Computed values

Compound	Functional	Remark	Result
trigonal BaMg2P2(0001) with a rhombohedral BiI3(0001) overlayer	r2SCAN+rVV10	-	interfacial work of separation 0.342 J/m²; shortest interatomic distance across the interface 3.01 Å; potential step due to the interface dipole -0.103 eV
Fm-3m MgO(100) on P4/nmm NaMgAs(001)	r2SCAN+rVV10	-	interfacial work of separation 0.393 J/m²; shortest interatomic distance across the interface 2.46 Å; potential step due to the interface dipole 0.0643 eV
rhombohedral NaYS2(10-14) with a cubic LiBr(100) overlayer	r2SCAN+rVV10	-	interfacial work of separation 0.773 J/m²; shortest interatomic distance across the interface 2.52 Å; potential step due to the interface dipole 0.315 eV
cubic TiW(110) [bcc (110)] with a cubic SrPd2(110) overlayer	r2SCAN+rVV10	-	interfacial work of separation 3.41 J/m²; shortest interatomic distance across the interface 2.38 Å; contact potential difference Φ(SrPd2) − Φ(TiW) -0.779 eV
WC-type MoP(0001) with a cubic LuS(100) overlayer	r2SCAN+rVV10	-	interfacial work of separation 3.16 J/m²; shortest interatomic distance across the interface 2.61 Å; contact potential difference Φ(LuS) − Φ(MoP) -3.39 eV
rhombohedral GeTe(11-20) with a monoclinic Ca3V2O8(100) overlayer	r2SCAN+rVV10	-	interfacial work of separation 0.477 J/m²; shortest interatomic distance across the interface 1.96 Å; potential step due to the interface dipole -1.10 eV
Pm-3m AuZn(100) on P63mc GaN(10-10)	r2SCAN+rVV10	this method failed a lab check: work of separation	interfacial work of separation 2.30 J/m²
P42/mnm MgF2(101) on C2/c SrGa4O7(100)	r2SCAN+rVV10	-	interfacial work of separation 1.53 J/m²; shortest interatomic distance across the interface 1.88 Å; potential step due to the interface dipole -0.810 eV
monoclinic HfO2(11-1) with a hexagonal CdS(10-10) overlayer	r2SCAN+rVV10	-	interfacial work of separation 0.801 J/m²; shortest interatomic distance across the interface 2.36 Å; potential step due to the interface dipole 0.628 eV
trigonal BaSb2O6(10-12) with a monoclinic BiO2(100) overlayer	r2SCAN+rVV10	-	interfacial work of separation 1.04 J/m²; shortest interatomic distance across the interface 2.05 Å; potential step due to the interface dipole -1.78 eV
two-layer BiOBr	r2SCAN+rVV10	-	work of adhesion 0.308 J/m²; interlayer shear force constant per unit area 25.3 GPa/nm; vertical distance between the layers' facing surface atoms 2.60 Å
cubic CuI(110) with a zinc-blende AlSb(110) overlayer	r2SCAN+rVV10	-	interfacial work of separation 0.894 J/m²; shortest interatomic distance across the interface 2.48 Å; potential step due to the interface dipole 0.257 eV
orthorhombic Zn2SnO4(100) [spinel (110)] with a cubic RbCaF3(110) overlayer, fit 2	r2SCAN+rVV10	-	interfacial work of separation 1.64 J/m²; shortest interatomic distance across the interface 1.99 Å; potential step due to the interface dipole -1.04 eV
tetragonal Sm2O2Te(103) with a cubic CsCl(110) overlayer	r2SCAN+rVV10	-	interfacial work of separation 0.409 J/m²; shortest interatomic distance across the interface 2.98 Å; potential step due to the interface dipole -1.35 eV
rhombohedral KLuS2(0001) with an orthorhombic PbCl2(001) overlayer	r2SCAN+rVV10	-	interfacial work of separation 0.630 J/m²; shortest interatomic distance across the interface 2.59 Å; potential step due to the interface dipole 3.40 eV
trigonal Pd3P2S8(0001) with a trigonal SnSe2(0001) overlayer	r2SCAN+rVV10	-	interfacial work of separation 0.104 J/m²; shortest interatomic distance across the interface 3.68 Å; potential step due to the interface dipole 0.0696 eV